Within r2SCAN+rVV10, As<sub>2</sub>SeS<sub>2</sub> in P2<sub>1</sub>/c, No. 14 is found to have an electron effective mass at 12° from the normal to the bc plane of 0.30 m_e, an electron effective mass at 12° from the c axis of 1.1 m_e and an electron effective mass along b of 1.2 m_e.